Calculated properties

crystal, symmetry, system, functional, remark, result
ZnSe, F-43m, "Cl on Se's site at the intrinsic stacking fault on (111), charge +1", DFT-r2SCAN, not checked against measurements, "segregation energy (on the site nearest the fault plane, negative if bound, from the side of the polar fault on which the guest's energy is lower) -0.010 eV; segregation energy (on the lowest site near the fault, negative if bound, from the side of the polar fault on which the guest's energy is lower) -0.013 eV"
BN, F-43m, "Al_B at the (111) intrinsic stacking fault, defect charge of 0", HSE06 on r2SCAN geometries, not checked against measurements, "segregation energy (on the site nearest the fault plane, negative if bound) -0.317 eV"
Al, Fm-3m, antimony on the aluminum sublattice at the γ_us configuration for (111) slip by 1/6[11-2], DFT-r2SCAN, not checked against measurements, "segregation energy (on the site nearest the fault plane, negative if bound) -0.196 eV; change in the fault energy per 1% of sites (estimated for a dilute random solution) -11.2 mJ/m²"
SiC, P6₃mc, "substitutional Te on the Si site at the (4,2) single Shockley stacking fault on the (0001) plane, 6H polytype, Zhdanov stacking sequence running towards the silicon face, in the 0 charge state", DFT-r2SCAN, not checked against measurements, "segregation energy (on the site nearest the fault plane, negative if bound) -0.147 eV; segregation energy (on the lowest site near the fault, negative if bound) -0.180 eV"
Mn-doped stepped Mo(321) (one dopant atom on the Mo site 0.7 Å below the surface), -, -, RPBE on rescaled rev-vdW-DF2 geometries, "the same calculation in rev-vdW-DF2 missed its lab check on pure metals; reference state: its moment differs between functionals, so its structure may too", "segregation energy (from the like site 4.0 Å deep, negative if this site is favored) -0.42 eV"
Sc-terminated ScSi(010) with one Si atom 0.4 Å below the surface replaced by Zn, -, axes c < a < b, rev-vdW-DF2, "this method missed its lab check on pure metals; reference state: run without spin, though it may be magnetic", "segregation energy (from the like site 5.4 Å deep, negative if this site is favored) -0.30 eV"
CdTe, F-43m, "O_Te at the (111) intrinsic stacking fault, defect charge of 0", PBEsol on r2SCAN geometries, not checked against measurements, "segregation energy (on the site nearest the fault plane, negative if bound) -0.004 eV; segregation energy (on the lowest site near the fault, negative if bound) -0.010 eV"
one S atom replacing one Si atom 2.7 Å under the Si-terminated (011) face of IrSi, -, lattice constants ordered b < a < c, RPBE on rescaled rev-vdW-DF2 geometries, "the same calculation in rev-vdW-DF2 missed its lab check on pure metals; reference state: a whole plane shifted sideways, so it may depend on the slab's size", "segregation energy (from the like site 4.5 Å deep, negative if this site is favored) 0.45 eV"